Simulation summary

BeCdHgS3 (space group Cm, monoclinic) by PBEsol => lowest optical-branch frequency at the BZ center (negative for an imaginary mode) 37.07 cm-1
Ag3Zn8 (space group C2/m, monoclinic) by PET-OMat-S (machine-learned potential) => lowest optical-branch frequency at the BZ center (negative for an imaginary mode) 46.88 cm-1